SevenNet-0 (machine-learned potential) predicts that WNbC2 in R-3m, no. 166 has a formation energy of -0.19 eV/atom.
PET-OMAD-S (machine-learned potential) predicts that ordered Sn0.5Ge0.5Te in R3m, no. 160 has a formation energy of -0.19 eV/atom.
GGA-PBEsol predicts that Fe2Ni3 in R-3m (remark: doubtful) has a formation energy of 0.03 eV/atom.
GGA-PBE predicts that ZrWO5 in I4mm, no. 107 has a formation energy of -2.55 eV/atom.
r2SCAN meta-GGA predicts that ordered Mg0.75Cd0.125Zn0.125S in Cmmm, no. 65 (remark: doubtful: it includes the strain energy of another functional's geometry) has a formation energy of -1.42 eV/atom.
GGA-PBEsol gives EuNbO3 in Pm-3m, no. 221 a formation energy of -2.92 eV/atom.
GGA-PBE gives LuNiGa in Pnma, no. 62 a formation energy of -0.66 eV/atom.
DFT-LDA predicts that CoPt7Ni6 in C2/m, no. 12 has a formation energy of -0.07 eV/atom.
GGA-PBE predicts that PbPSe3 in P21/c has a formation energy of -0.33 eV/atom.
PBE+U gives Ba2CrSeO6 in Fm-3m, no. 225 a formation energy of -2.24 eV/atom.
PET-OMat-S (machine-learned potential) predicts that ordered RuNiGe0.5Si1.5 in Pm, no. 6 has a formation energy of -0.45 eV/atom.
PBE+D3(BJ) gives ZrSSe in P3m1 a formation energy of -1.51 eV/atom.